Task: estimate the DFT-r2SCAN result for F at the Σ3 symmetric tilt boundary with (112) boundary plane and [11̄0] tilt axis in fcc Ir (most stable site, one solute atom per 0.72 nm²).
Answer: d_min(F-Ir) at the F solute 2.10 Å, Bader charge on the F solute atom -0.64 e and Voronoi cell volume of the F solute 15.7 Å^3

Task: estimate the r²SCAN+rVV10 result for F at the coincidence interface of Ir(111) with two sheets of graphene (most stable site, one solute atom per 0.83 nm², matched at 13:16 surface cells, rotated by 13.9°, graphene strained by -0.5% and -0.5%) (remark: an idealized interface, with no sites tried inside the graphene).
Answer: d_min(F-Ir) at the F solute 2.19 Å, d_min(F-C) at the F solute 2.50 Å, Bader charge on the F solute atom -0.65 e and Voronoi cell volume of the F solute 14.8 Å^3